the Na–Os pair (neutral atoms, isolated) (lowest electronic state found, relative to the separate atoms) was studied in scalar-relativistic Hartree-Fock (remark: not checked against measurements; lacks spin-orbit coupling, which matters here), where its interaction potential at an internuclear distance of 0.9 Å equals 154.0 eV, its interaction potential at an internuclear distance of 1 Å equals 100.5 eV, its interaction potential at an internuclear distance of 1.1 Å equals 66.22 eV, its interaction potential at an internuclear distance of 1.2 Å equals 43.81 eV, its interaction potential at an internuclear distance of 1.3 Å equals 29.09 eV and its interaction potential at an internuclear distance of 1.4 Å equals 19.79 eV.
the Cs–Hf pair (neutral atoms, isolated) (lowest electronic state found, relative to the separate atoms) was studied in scalar-relativistic r²SCAN (remark: not checked against measurements; lacks spin-orbit coupling, which matters here), where its interaction potential at an internuclear distance of 2 Å equals 6.806 eV, its interaction potential at an internuclear distance of 2.2 Å equals 2.996 eV, its interaction potential at an internuclear distance of 2.4 Å equals 1.148 eV, its interaction potential at an internuclear distance of 2.6 Å equals 0.225 eV, its interaction potential at an internuclear distance of 2.8 Å equals -0.249 eV and its interaction potential at an internuclear distance of 3 Å equals -0.486 eV.
an isolated pair of neutral Li and Cd atoms (lowest electronic state found, relative to the separate atoms) was studied in scalar-relativistic r²SCAN (remark: not checked against measurements), where its interaction potential at an internuclear distance of 2.4 Å equals -0.005 eV and its interaction potential at an internuclear distance of 2.6 Å equals -0.184 eV.
Within scalar-relativistic MP2, an isolated pair of neutral Fe and W atoms (lowest electronic state found, relative to the separate atoms) (remark: not checked against measurements) is found to have an interaction potential at an internuclear distance of 0.9 Å of 209.7 eV.
the Ti–Sb pair (neutral atoms, isolated) (lowest electronic state found, relative to the separate atoms) was studied in scalar-relativistic Hartree-Fock (remark: not checked against measurements), where its interaction potential at an internuclear distance of 1.2 Å equals 81.34 eV, its interaction potential at an internuclear distance of 1.3 Å equals 55.47 eV, its interaction potential at an internuclear distance of 1.4 Å equals 38.45 eV, its interaction potential at an internuclear distance of 1.5 Å equals 26.49 eV, its interaction potential at an internuclear distance of 1.6 Å equals 18.34 eV and its interaction potential at an internuclear distance of 1.8 Å equals 8.949 eV.
the Na–Al pair (neutral atoms, isolated) (lowest electronic state found, relative to the separate atoms) was studied in scalar-relativistic ωB97M-V (remark: not checked against measurements), where its interaction potential at an internuclear distance of 1.4 Å equals 9.231 eV, its interaction potential at an internuclear distance of 1.5 Å equals 6.985 eV, its interaction potential at an internuclear distance of 1.6 Å equals 5.322 eV, its interaction potential at an internuclear distance of 1.8 Å equals 3.062 eV, its interaction potential at an internuclear distance of 2 Å equals 1.636 eV and its interaction potential at an internuclear distance of 2.2 Å equals 0.615 eV.
Within scalar-relativistic PBE0, an isolated pair of neutral Ne and Cu atoms (lowest electronic state found, relative to the separate atoms) (remark: not checked against measurements) is found to have an interaction potential at an internuclear distance of 1 Å of 43.46 eV, an interaction potential at an internuclear distance of 1.1 Å of 26.04 eV, an interaction potential at an internuclear distance of 1.2 Å of 15.65 eV, an interaction potential at an internuclear distance of 1.3 Å of 9.505 eV, an interaction potential at an internuclear distance of 1.4 Å of 5.879 eV and an interaction potential at an internuclear distance of 1.5 Å of 3.726 eV.
Within scalar-relativistic PBE0, the Ag–Ta pair (neutral atoms, isolated) (lowest electronic state found, relative to the separate atoms) (remark: not checked against measurements) is found to have an interaction potential at an internuclear distance of 0.4 Å of 7703.7 eV, an interaction potential at an internuclear distance of 0.45 Å of 5322.8 eV, an interaction potential at an internuclear distance of 0.5 Å of 3753.2 eV, an interaction potential at an internuclear distance of 0.6 Å of 2015.7 eV, an interaction potential at an internuclear distance of 0.7 Å of 1150.4 eV and an interaction potential at an internuclear distance of 0.8 Å of 670.0 eV.
Within scalar-relativistic Hartree-Fock, the Cr–Ta pair (neutral atoms, isolated) (lowest electronic state found, relative to the separate atoms) (remark: not checked against measurements) is found to have an interaction potential at an internuclear distance of 0.7 Å of 657.6 eV, an interaction potential at an internuclear distance of 0.8 Å of 370.4 eV and an interaction potential at an internuclear distance of 0.9 Å of 214.1 eV.
Within scalar-relativistic r²SCAN, the Sb–Ba pair (neutral atoms, isolated) (lowest electronic state found, relative to the separate atoms) (remark: not checked against measurements) is found to have an interaction potential at an internuclear distance of 2.4 Å of -0.263 eV and an interaction potential at an internuclear distance of 2.6 Å of -1.388 eV.
Within scalar-relativistic Hartree-Fock, the B–La pair (neutral atoms, isolated) (lowest electronic state found, relative to the separate atoms) (remark: not checked against measurements) is found to have an interaction potential at an internuclear distance of 1 Å of 60.54 eV, an interaction potential at an internuclear distance of 1.1 Å of 38.93 eV, an interaction potential at an internuclear distance of 1.2 Å of 24.81 eV, an interaction potential at an internuclear distance of 1.3 Å of 15.83 eV, an interaction potential at an internuclear distance of 1.4 Å of 10.17 eV and an interaction potential at an internuclear distance of 1.5 Å of 6.549 eV.
Within scalar-relativistic LDA, the S–Sc pair (neutral atoms, isolated) (lowest electronic state found, relative to the separate atoms) (remark: not checked against measurements) is found to have an interaction potential at an internuclear distance of 1.6 Å of -0.325 eV, an interaction potential at an internuclear distance of 1.8 Å of -4.717 eV and an interaction potential at an internuclear distance of 2 Å of -6.257 eV.
the Cl–Ru pair (neutral atoms, isolated) (lowest electronic state found, relative to the separate atoms) was studied in scalar-relativistic ωB97M-V (remark: not checked against measurements), where its interaction potential at an internuclear distance of 2 Å equals -3.302 eV.
the B–Sb pair (neutral atoms, isolated) (lowest electronic state found, relative to the separate atoms) was studied in scalar-relativistic Hartree-Fock (remark: not checked against measurements), where its interaction potential at an internuclear distance of 0.4 Å equals 1020.9 eV, its interaction potential at an internuclear distance of 0.45 Å equals 758.6 eV, its interaction potential at an internuclear distance of 0.5 Å equals 572.3 eV, its interaction potential at an internuclear distance of 0.6 Å equals 330.2 eV, its interaction potential at an internuclear distance of 0.7 Å equals 195.5 eV and its interaction potential at an internuclear distance of 0.8 Å equals 120.5 eV.
an isolated pair of neutral Zr and Hg atoms (lowest electronic state found, relative to the separate atoms) was studied in scalar-relativistic CCSD(T) (remark: not checked against measurements), where its interaction potential at an internuclear distance of 0.35 Å equals 10772.2 eV, its interaction potential at an internuclear distance of 1 Å equals 270.0 eV, its interaction potential at an internuclear distance of 1.1 Å equals 173.0 eV, its interaction potential at an internuclear distance of 1.2 Å equals 113.2 eV, its interaction potential at an internuclear distance of 1.3 Å equals 75.45 eV and its interaction potential at an internuclear distance of 1.4 Å equals 50.99 eV.
Within scalar-relativistic PBE0, the K–W pair (neutral atoms, isolated) (lowest electronic state found, relative to the separate atoms) (remark: not checked against measurements; lacks spin-orbit coupling, which matters here) is found to have an interaction potential at an internuclear distance of 1 Å of 144.4 eV, an interaction potential at an internuclear distance of 1.1 Å of 93.90 eV, an interaction potential at an internuclear distance of 1.2 Å of 62.07 eV, an interaction potential at an internuclear distance of 1.3 Å of 41.57 eV, an interaction potential at an internuclear distance of 1.4 Å of 28.09 eV and an interaction potential at an internuclear distance of 1.5 Å of 18.92 eV.